Relaxed structures from a DFT study of the N vacancy at the threading edge (a-type) dislocation in GaN (P63mc)

They can include metastable forms and reference structures, such as a clean host or a free molecule. Learned potentials proposed many of the starting structures, and made any amorphous part.

The defect in the dipole's cell (Ga340N339, charge +3), relaxed in r2SCAN:
679
Lattice="27.1075 0 -0.0001 1.6682 27.6389 -0.0003 0 0 10.3674" pbc="T T T"
Ga 19.465 0.19 0.002
Ga 22.838 0.218 0
Ga 16.072 0.313 0.002
Ga 26.243 0.381 0.006
Ga 12.669 0.519 0.007
Ga 2.538 0.558 0.005
Ga 5.926 0.705 0.004
Ga 9.282 0.693 0.005
Ga 17.826 2.947 0
Ga 21.146 2.906 0
Ga 24.477 2.966 -0.001
Ga 0.742 3.112 0
Ga 14.47 3.086 0
Ga 4.156 3.305 0
Ga 11.065 3.295 0
Ga 7.613 3.468 0.002
Ga 18.032 8.427 -0.001
Ga 19.632 11.169 0.002
Ga 22.704 11.156 0
Ga 16.59 11.298 0.001
Ga 21.171 13.907 0.005
Ga 18.147 14.026 0.006
Ga 24.21 13.976 0.001
Ga 15.166 14.255 0
Ga 22.682 16.648 0.013
Ga 19.684 16.707 0.017
Ga 16.738 17.002 0.006
Ga 13.746 17.222 0.006
Ga 10.705 17.364 0.001
Ga 18.423 19.743 0
Ga 26.952 19.89 0.005
Ga 15.399 19.951 0.016
Ga 2.927 20.059 0.001
Ga 12.315 20.096 0.007
Ga 6.054 20.153 0
Ga 9.192 20.166 0.002
Ga 4.363 22.848 0.001
Ga 14.109 22.784 0.004
Ga 7.613 22.909 0.002
Ga 10.853 22.888 0.004
Ga 26.312 25.284 0.013
Ga 15.932 25.386 0.014
Ga 2.597 25.462 0.006
Ga 5.946 25.596 0.004
Ga 9.258 25.634 0.005
Ga 12.571 25.561 0.008
Ga 21.206 19.249 0.182
N 18.032 8.436 1.948
N 21.159 8.383 1.947
N 24.294 8.421 1.945
N 14.94 8.573 1.945
N 27.404 8.55 1.942
N 3.328 8.767 1.932
N 11.922 8.785 1.934
N 6.148 9.17 1.884
N 9.106 9.18 1.883
N 19.638 11.192 1.942
N 22.699 11.177 1.94
N 16.603 11.324 1.942
N 25.746 11.285 1.937
N 1.642 11.494 1.933
N 13.61 11.53 1.937
N 4.574 11.799 1.917
N 10.68 11.816 1.919
N 7.627 11.928 1.911
N 21.173 13.948 1.937
N 24.19 14.015 1.934
N 18.167 14.068 1.942
N 27.179 14.225 1.932
N 15.185 14.281 1.941
N 3.041 14.488 1.93
N 12.214 14.517 1.935
N 6.086 14.639 1.927
N 9.17 14.647 1.928
N 22.662 16.735 1.931
N 19.706 16.795 1.943
N 25.627 16.934 1.928
N 16.745 17.015 1.946
N 1.493 17.201 1.937
N 13.762 17.246 1.947
N 4.539 17.361 1.936
N 7.628 17.42 1.937
N 10.716 17.382 1.941
N 24.041 19.614 1.899
N 18.349 19.716 1.947
N 26.974 19.906 1.942
N 2.934 20.07 1.942
N 6.055 20.158 1.944
N 9.193 20.172 1.947
N 24.929 22.507 1.94
N 28.224 22.706 1.949
N 19.465 0.147 1.977
N 22.829 0.179 1.97
N 16.08 0.275 1.969
N 26.23 0.336 1.968
N 2.53 0.52 1.967
N 12.684 0.479 1.972
N 5.926 0.679 1.972
N 9.289 0.666 1.974
N 17.829 2.913 1.966
N 21.142 2.874 1.964
N 24.469 2.931 1.963
N 14.477 3.05 1.965
N 0.736 3.074 1.963
N 4.154 3.266 1.968
N 11.073 3.255 1.97
N 7.615 3.453 1.982
N 19.523 5.623 1.957
N 22.777 5.622 1.956
N 16.261 5.702 1.959
N 26.055 5.701 1.956
N 2.275 5.858 1.96
N 12.953 5.862 1.961
N 5.696 6.128 1.971
N 9.543 6.136 1.971
N 21.209 19.654 1.972
N 15.385 19.966 1.959
N 12.312 20.108 1.951
N 17.365 22.59 1.971
N 4.37 22.837 1.954
N 14.084 22.78 1.961
N 7.614 22.9 1.956
N 10.85 22.88 1.959
N 22.816 25.027 1.993
N 19.39 25.103 1.986
N 26.294 25.24 1.976
N 15.95 25.35 1.977
N 2.589 25.43 1.965
N 12.581 25.537 1.97
N 5.943 25.572 1.964
N 9.261 25.613 1.966
Ga 19.478 2.032 2.597
Ga 16.118 2.146 2.594
Ga 22.821 2.051 2.595
Ga 26.193 2.181 2.595
Ga 12.727 2.333 2.598
Ga 2.487 2.36 2.597
Ga 5.912 2.539 2.6
Ga 9.309 2.531 2.6
Ga 21.15 4.731 2.592
Ga 17.872 4.771 2.592
Ga 24.436 4.781 2.591
Ga 0.652 4.912 2.591
Ga 14.565 4.9 2.591
Ga 4.043 5.103 2.596
Ga 11.184 5.1 2.596
Ga 7.612 5.321 2.633
Ga 16.435 7.547 2.593
Ga 19.579 7.469 2.593
Ga 22.74 7.466 2.592
Ga 25.896 7.54 2.591
Ga 1.904 7.681 2.591
Ga 13.337 7.69 2.592
Ga 4.924 7.891 2.591
Ga 10.328 7.899 2.59
Ga 21.165 10.215 2.593
Ga 18.08 10.271 2.594
Ga 24.257 10.254 2.591
Ga 15.036 10.413 2.592
Ga 27.317 10.386 2.588
Ga 3.215 10.603 2.584
Ga 12.041 10.624 2.585
Ga 6.13 10.959 2.582
Ga 9.127 10.967 2.582
Ga 19.638 13.009 2.595
Ga 22.702 12.992 2.592
Ga 25.748 13.108 2.588
Ga 16.611 13.152 2.594
Ga 1.639 13.327 2.583
Ga 13.621 13.365 2.589
Ga 4.604 13.606 2.585
Ga 10.656 13.623 2.587
Ga 7.629 13.723 2.584
Ga 21.171 15.744 2.598
Ga 24.207 15.82 2.59
Ga 18.158 15.879 2.599
Ga 27.199 16.045 2.585
Ga 15.175 16.105 2.596
Ga 3.066 16.307 2.587
Ga 12.194 16.336 2.593
Ga 6.099 16.451 2.587
Ga 9.16 16.459 2.589
Ga 22.621 18.533 2.588
Ga 19.764 18.599 2.605
Ga 25.611 18.73 2.586
Ga 16.769 18.814 2.608
Ga 1.464 19.025 2.591
Ga 13.789 19.07 2.601
Ga 4.523 19.183 2.589
Ga 7.626 19.242 2.59
Ga 10.728 19.204 2.593
Ga 26.715 21.711 2.591
Ga 15.592 21.779 2.596
Ga 2.797 21.89 2.588
Ga 12.419 21.932 2.595
Ga 6.012 21.985 2.589
Ga 9.22 22 2.591
Ga 24.67 24.318 2.618
Ga 17.559 24.423 2.614
Ga 28.07 24.527 2.598
Ga 14.196 24.613 2.601
Ga 4.307 24.668 2.593
Ga 7.609 24.735 2.594
Ga 10.892 24.717 2.596
Ga 22.844 26.978 2.6
Ga 19.393 27.052 2.588
Ga 26.25 27.087 2.601
Ga 15.99 27.205 2.6
Ga 2.544 27.266 2.597
Ga 5.928 27.416 2.596
Ga 12.608 27.388 2.598
Ga 9.269 27.462 2.597
Ga 7.629 8.447 2.713
Ga 21.088 24.568 2.727
Ga 23.786 21.251 2.761
Ga 18.561 21.376 2.755
N 21.149 4.735 4.549
N 24.43 4.792 4.548
N 0.643 4.932 4.549
N 16.446 7.54 4.537
N 19.581 7.466 4.54
N 22.737 7.465 4.538
N 25.886 7.537 4.535
N 1.885 7.671 4.529
N 13.36 7.676 4.531
N 4.89 7.864 4.518
N 10.367 7.87 4.519
N 7.633 8.145 4.506
N 21.164 10.208 4.534
N 24.259 10.244 4.532
N 18.076 10.26 4.535
N 15.032 10.396 4.532
N 27.324 10.369 4.528
N 3.224 10.584 4.522
N 12.036 10.605 4.525
N 6.148 10.914 4.498
N 9.115 10.925 4.498
N 19.629 12.999 4.532
N 22.706 12.982 4.529
N 16.597 13.137 4.533
N 25.765 13.089 4.525
N 1.656 13.309 4.524
N 13.612 13.351 4.531
N 4.621 13.584 4.516
N 10.644 13.602 4.519
N 7.632 13.703 4.512
N 21.168 15.725 4.527
N 24.233 15.792 4.519
N 18.138 15.864 4.533
N 27.209 16.036 4.524
N 15.178 16.106 4.538
N 3.077 16.292 4.526
N 12.191 16.324 4.532
N 6.105 16.439 4.524
N 9.159 16.448 4.526
N 22.679 18.448 4.497
N 19.726 18.55 4.522
N 25.586 18.742 4.518
N 16.829 18.861 4.547
N 1.452 19.019 4.534
N 13.815 19.068 4.546
N 4.521 19.179 4.534
N 7.629 19.239 4.535
N 10.738 19.2 4.539
N 26.645 21.724 4.55
N 2.775 21.899 4.547
N 6.007 21.993 4.546
N 9.229 22.006 4.548
N 19.478 2.028 4.561
N 22.813 2.052 4.558
N 16.122 2.161 4.556
N 26.187 2.206 4.555
N 2.483 2.389 4.559
N 12.731 2.357 4.561
N 9.311 2.548 4.57
N 5.913 2.559 4.569
N 17.877 4.777 4.55
N 14.574 4.914 4.55
N 4.037 5.128 4.558
N 11.191 5.122 4.559
N 7.617 5.328 4.592
N 23.48 21.362 4.585
N 18.966 21.567 4.621
N 15.684 21.791 4.557
N 12.449 21.938 4.554
N 21.027 24.181 4.614
N 24.642 24.336 4.577
N 17.566 24.44 4.573
N 28.051 24.544 4.561
N 14.21 24.622 4.565
N 4.299 24.687 4.556
N 10.9 24.729 4.558
N 7.61 24.751 4.555
N 22.809 26.92 4.567
N 19.405 27.034 4.551
N 26.235 27.109 4.563
N 15.999 27.23 4.564
N 2.537 27.293 4.559
N 5.928 27.439 4.561
N 12.613 27.406 4.564
N 9.272 27.48 4.562
Ga 19.463 0.196 5.195
Ga 22.845 0.223 5.193
Ga 16.052 0.344 5.195
Ga 26.247 0.384 5.191
Ga 12.66 0.529 5.192
Ga 2.539 0.56 5.189
Ga 5.926 0.706 5.188
Ga 9.28 0.696 5.189
Ga 21.146 2.908 5.186
Ga 17.825 2.951 5.186
Ga 24.478 2.966 5.184
Ga 0.743 3.113 5.184
Ga 14.465 3.095 5.185
Ga 4.156 3.306 5.184
Ga 11.062 3.299 5.184
Ga 7.612 3.47 5.185
Ga 19.526 5.639 5.181
Ga 22.78 5.638 5.18
Ga 16.262 5.719 5.179
Ga 26.055 5.718 5.177
Ga 2.272 5.876 5.172
Ga 12.953 5.881 5.172
Ga 5.697 6.16 5.169
Ga 9.531 6.172 5.167
Ga 18.032 8.428 5.183
Ga 21.161 8.378 5.182
Ga 24.296 8.414 5.181
Ga 27.404 8.537 5.179
Ga 14.942 8.559 5.182
Ga 3.323 8.747 5.177
Ga 11.929 8.765 5.178
Ga 6.183 9.113 5.156
Ga 9.076 9.124 5.154
Ga 19.632 11.17 5.186
Ga 22.704 11.156 5.184
Ga 16.59 11.299 5.184
Ga 25.761 11.259 5.18
Ga 1.657 11.469 5.176
Ga 13.598 11.505 5.18
Ga 4.599 11.767 5.17
Ga 10.658 11.785 5.172
Ga 7.628 11.901 5.168
Ga 21.172 13.908 5.19
Ga 18.148 14.028 5.191
Ga 24.213 13.972 5.184
Ga 27.203 14.195 5.178
Ga 15.166 14.254 5.186
Ga 3.066 14.459 5.176
Ga 12.192 14.489 5.181
Ga 6.097 14.618 5.175
Ga 9.161 14.627 5.177
Ga 22.693 16.644 5.191
Ga 19.687 16.712 5.203
Ga 25.65 16.909 5.181
Ga 16.732 16.996 5.2
Ga 1.516 17.174 5.181
Ga 13.743 17.22 5.191
Ga 4.553 17.343 5.18
Ga 7.629 17.406 5.181
Ga 10.705 17.363 5.185
Ga 24.022 19.603 5.187
Ga 18.401 19.69 5.25
Ga 15.386 19.948 5.206
Ga 26.976 19.885 5.182
Ga 2.94 20.059 5.185
Ga 12.309 20.095 5.193
Ga 6.058 20.153 5.184
Ga 9.191 20.166 5.186
Ga 24.923 22.501 5.19
Ga 17.309 22.635 5.235
Ga 28.224 22.712 5.185
Ga 4.374 22.849 5.185
Ga 14.079 22.787 5.2
Ga 7.615 22.91 5.186
Ga 10.846 22.889 5.19
Ga 22.902 25.079 5.221
Ga 19.259 25.238 5.213
Ga 26.327 25.286 5.199
Ga 15.897 25.409 5.204
Ga 2.603 25.465 5.191
Ga 5.947 25.597 5.188
Ga 9.256 25.635 5.189
Ga 12.561 25.566 5.193
Ga 21.242 19.226 5.354
Ga 20.564 22.473 5.411
N 17.827 2.919 7.15
N 21.142 2.878 7.148
N 24.467 2.931 7.147
N 0.736 3.073 7.147
N 14.471 3.06 7.149
N 19.524 5.625 7.141
N 22.777 5.623 7.14
N 16.26 5.705 7.142
N 26.055 5.7 7.14
N 2.275 5.858 7.143
N 12.951 5.866 7.145
N 18.032 8.436 7.131
N 21.16 8.383 7.131
N 24.295 8.42 7.129
N 27.404 8.549 7.126
N 14.939 8.575 7.129
N 3.328 8.767 7.116
N 11.922 8.788 7.118
N 6.148 9.17 7.067
N 9.106 9.181 7.066
N 19.637 11.191 7.126
N 22.699 11.174 7.123
N 16.603 11.325 7.126
N 25.748 11.281 7.121
N 1.642 11.494 7.117
N 13.611 11.533 7.121
N 4.575 11.799 7.101
N 10.68 11.817 7.102
N 7.627 11.929 7.095
N 21.172 13.941 7.12
N 24.195 14.004 7.117
N 18.166 14.068 7.125
N 27.18 14.223 7.117
N 15.188 14.289 7.127
N 3.042 14.488 7.114
N 12.214 14.518 7.118
N 6.086 14.639 7.111
N 9.17 14.648 7.112
N 22.673 16.702 7.111
N 19.702 16.787 7.126
N 25.631 16.931 7.117
N 16.753 17.04 7.136
N 1.495 17.202 7.121
N 13.763 17.25 7.13
N 4.54 17.361 7.12
N 7.628 17.42 7.121
N 10.717 17.382 7.125
N 21.236 19.565 7.144
N 24.046 19.582 7.108
N 26.975 19.906 7.123
N 15.391 19.976 7.143
N 2.935 20.07 7.127
N 12.316 20.108 7.136
N 6.056 20.158 7.128
N 9.194 20.171 7.131
N 24.938 22.508 7.148
N 28.218 22.702 7.142
N 4.368 22.836 7.14
N 7.614 22.899 7.141
N 10.852 22.879 7.145
N 2.588 25.429 7.15
N 5.942 25.572 7.149
N 19.458 0.157 7.161
N 22.821 0.178 7.158
N 16.067 0.304 7.158
N 26.229 0.336 7.152
N 2.53 0.519 7.151
N 12.678 0.487 7.156
N 5.926 0.679 7.156
N 9.287 0.668 7.158
N 4.154 3.266 7.152
N 11.07 3.258 7.153
N 7.615 3.454 7.166
N 5.696 6.128 7.155
N 9.542 6.138 7.155
N 18.38 19.769 7.15
N 17.333 22.61 7.168
N 14.092 22.776 7.154
N 22.818 25.043 7.166
N 19.303 25.217 7.156
N 26.291 25.24 7.161
N 15.931 25.367 7.164
N 12.578 25.539 7.155
N 9.26 25.613 7.151
N 20.602 22.481 7.33
Ga 21.002 24.387 7.723
Ga 19.478 2.033 7.779
Ga 22.817 2.047 7.779
Ga 16.113 2.158 7.781
Ga 26.192 2.181 7.779
Ga 12.725 2.338 7.782
Ga 2.486 2.36 7.781
Ga 5.911 2.539 7.784
Ga 9.308 2.532 7.784
Ga 21.15 4.733 7.776
Ga 17.872 4.774 7.776
Ga 24.436 4.78 7.775
Ga 0.651 4.911 7.775
Ga 14.562 4.905 7.776
Ga 4.043 5.103 7.78
Ga 11.182 5.102 7.78
Ga 7.612 5.322 7.817
Ga 16.435 7.548 7.777
Ga 19.578 7.47 7.777
Ga 22.74 7.467 7.776
Ga 25.896 7.54 7.775
Ga 1.905 7.681 7.775
Ga 13.336 7.692 7.776
Ga 4.924 7.891 7.775
Ga 10.328 7.901 7.774
Ga 21.165 10.215 7.777
Ga 18.079 10.271 7.778
Ga 24.257 10.252 7.775
Ga 15.036 10.414 7.776
Ga 27.319 10.384 7.772
Ga 3.216 10.602 7.768
Ga 12.042 10.626 7.769
Ga 6.131 10.959 7.765
Ga 9.127 10.968 7.765
Ga 19.636 13.008 7.779
Ga 22.702 12.989 7.776
Ga 25.752 13.103 7.772
Ga 16.61 13.154 7.777
Ga 1.641 13.326 7.768
Ga 13.624 13.37 7.772
Ga 4.605 13.606 7.768
Ga 10.656 13.624 7.771
Ga 7.63 13.723 7.768
Ga 21.169 15.737 7.779
Ga 24.216 15.806 7.774
Ga 18.154 15.881 7.782
Ga 27.202 16.045 7.77
Ga 15.183 16.12 7.779
Ga 3.067 16.307 7.771
Ga 12.197 16.338 7.776
Ga 6.1 16.451 7.771
Ga 9.161 16.46 7.773
Ga 22.634 18.485 7.779
Ga 19.76 18.597 7.789
Ga 25.618 18.73 7.778
Ga 16.804 18.862 7.796
Ga 1.463 19.027 7.773
Ga 13.801 19.075 7.784
Ga 4.524 19.183 7.773
Ga 7.627 19.242 7.774
Ga 10.731 19.205 7.777
Ga 23.69 21.265 7.821
Ga 18.839 21.544 7.763
Ga 26.696 21.708 7.778
Ga 15.636 21.787 7.795
Ga 2.792 21.89 7.773
Ga 12.428 21.933 7.78
Ga 6.011 21.985 7.774
Ga 9.222 21.999 7.776
Ga 24.649 24.328 7.795
Ga 17.551 24.443 7.799
Ga 28.064 24.526 7.781
Ga 14.195 24.613 7.786
Ga 4.305 24.667 7.777
Ga 7.608 24.735 7.778
Ga 10.892 24.716 7.78
Ga 22.822 26.949 7.785
Ga 19.385 27.064 7.793
Ga 26.243 27.088 7.783
Ga 15.987 27.217 7.786
Ga 2.542 27.265 7.781
Ga 5.927 27.415 7.78
Ga 12.606 27.389 7.783
Ga 9.268 27.462 7.781
Ga 7.63 8.447 7.897
Ga 21.045 22.244 9.396
N 19.477 2.027 9.745
N 16.127 2.146 9.745
N 22.813 2.053 9.742
N 26.186 2.204 9.739
N 2.483 2.388 9.743
N 12.735 2.351 9.746
N 21.149 4.735 9.734
N 17.876 4.775 9.735
N 24.43 4.791 9.732
N 0.642 4.931 9.733
N 14.576 4.909 9.735
N 4.037 5.127 9.742
N 11.193 5.119 9.743
N 16.446 7.538 9.721
N 19.581 7.465 9.723
N 22.737 7.465 9.722
N 25.886 7.538 9.719
N 1.884 7.672 9.713
N 13.36 7.674 9.715
N 4.889 7.864 9.702
N 10.367 7.869 9.702
N 7.632 8.146 9.689
N 21.164 10.208 9.718
N 24.259 10.245 9.716
N 18.076 10.258 9.719
N 15.032 10.395 9.716
N 27.323 10.371 9.712
N 3.223 10.586 9.706
N 12.036 10.605 9.709
N 6.147 10.915 9.682
N 9.114 10.925 9.682
N 19.628 12.997 9.716
N 22.706 12.982 9.713
N 16.596 13.135 9.717
N 25.762 13.093 9.71
N 1.651 13.315 9.708
N 13.612 13.352 9.714
N 4.619 13.585 9.7
N 10.644 13.602 9.702
N 7.631 13.704 9.696
N 21.166 15.721 9.711
N 24.224 15.799 9.705
N 18.137 15.858 9.716
N 15.181 16.109 9.721
N 27.194 16.051 9.709
N 3.07 16.296 9.71
N 12.192 16.325 9.716
N 6.103 16.441 9.708
N 9.159 16.449 9.71
N 19.72 18.531 9.71
N 22.645 18.453 9.695
N 25.537 18.781 9.709
N 16.84 18.864 9.735
N 1.43 19.025 9.718
N 13.822 19.07 9.73
N 4.512 19.181 9.718
N 7.627 19.24 9.72
N 10.74 19.201 9.723
N 19.072 21.529 9.722
N 23.191 21.451 9.657
N 26.565 21.722 9.738
N 2.751 21.898 9.732
N 12.463 21.939 9.739
N 6.001 21.993 9.73
N 9.231 22.006 9.733
N 21.099 24.186 9.714
N 28.037 24.542 9.744
N 4.295 24.685 9.739
N 7.61 24.75 9.739
N 10.905 24.728 9.742
N 26.231 27.107 9.747
N 2.534 27.29 9.743
N 5.927 27.437 9.744
N 12.617 27.402 9.748
N 9.273 27.479 9.746
N 9.312 2.546 9.754
N 5.913 2.558 9.753
N 7.617 5.327 9.776
N 15.73 21.792 9.759
N 24.611 24.347 9.761
N 17.615 24.423 9.768
N 14.226 24.621 9.75
N 22.811 26.926 9.759
N 19.423 26.993 9.764
N 16.009 27.215 9.751
Ga 6.182 9.113 10.339
Ga 9.076 9.123 10.338
Ga 19.525 5.638 10.364
Ga 22.779 5.638 10.364
Ga 16.263 5.717 10.362
Ga 26.055 5.718 10.361
Ga 2.272 5.876 10.356
Ga 12.954 5.877 10.356
Ga 5.697 6.161 10.353
Ga 9.533 6.17 10.351
Ga 21.16 8.378 10.366
Ga 24.296 8.415 10.364
Ga 27.403 8.538 10.363
Ga 14.942 8.558 10.365
Ga 3.322 8.748 10.361
Ga 11.929 8.763 10.362
Ga 25.76 11.262 10.365
Ga 1.655 11.473 10.36
Ga 13.598 11.505 10.363
Ga 4.598 11.769 10.354
Ga 10.658 11.785 10.356
Ga 7.628 11.902 10.352
Ga 27.198 14.203 10.361
Ga 3.064 14.462 10.361
Ga 12.192 14.49 10.365
Ga 6.096 14.619 10.359
Ga 9.161 14.627 10.36
Ga 25.631 16.926 10.363
Ga 1.509 17.179 10.366
Ga 4.549 17.344 10.364
Ga 7.628 17.407 10.364
Ga 23.952 19.64 10.353
Ga 24.834 22.521 10.356
Ga 17.446 22.59 10.365
Ga 28.191 22.712 10.365
Ga 19.382 25.131 10.361
Ga 22.832 25.063 10.357
